DFT results

[r2SCAN+rVV10] slab of Si0.5Ge0.5(100) with OH and H bonded to the Si and Ge atoms of each dimer, respectively, on alternating sides of the row, etch step (*GeH)(*Si)2Si(OH) + H2O(g) + H2O(g) → (*GeH)(*Si)Si(OH)2 + *SiH + H2O(g) (H2O breaking the Si-Si back bond, with a second H2O as the proton's relay), Si site with initial bond lengths Si–O 1.66 Å, Si–Si 2.35 and 2.36 Å, Si–Ge 2.47 Å, cleavage of the 2.36 Å bond, 1.22 nm² surface cell (remark: one random arrangement of the alloy): d(Si–O) of the new bond in the product = 1.65 Å, d(Si–H) of the new bond in the product = 1.49 Å